First-principles data

According to optB88-vdW, monoclinic Mg3VO4 in #13 (remark: doubtful: it includes the strain energy of another functional's geometry) has an energy of formation of -2.81 eV/atom.